DFT results

crystal; symmetry; system; theory; result
tetragonal AuBa2IrN; P4/mmm; -; HSE06 hybrid DFT; frequency of the lowest Γ-point optical mode (negative values denote imaginary frequencies) 33.90 cm^-1
tetragonal InNTiY2; P4/mmm; -; r²SCAN+rVV10; average volume per atom 20 A^3/atom
orthorhombic AlAs2Ga3N2; Pmm2; -; r2SCAN meta-GGA; formation energy from the elements -0.3 eV per atom
InAl3Sb2As2; Cm; -0.8% biaxial strain in the (010) plane; r2SCAN meta-GGA; frequency of the lowest Γ-point optical mode (negative values denote imaginary frequencies) 41.83 cm^-1
tetragonal Al4Li3SiSr2; P-4m2; -; MACE-MPA-0 (machine-learned potential); "second-order elastic constant C44 23.71 GPa; ν_VRH 0.276; longitudinal wave velocity of the polycrystalline aggregate 5.053 km/s; transverse acoustic velocity vT in polycrystalline form 2.811 km/s; Debye characteristic temperature from elastic data 334.4 K"
orthorhombic BiF3; Cmcm; -; PBEsol+D3(BJ); frequency of the lowest Γ-point optical mode (negative values denote imaginary frequencies) 52.44 cm^-1
tetragonal HfO4V2; I4_1/amd; -; HSE03; net magnetic moment μ 0.0 μB per atom
monoclinic Cu3IrMg6Rh2; C2/m; -; DFT-LDA; D(E) averaged from about 0.4 eV below to about 0.4 eV above EF 0.338 states/eV per atom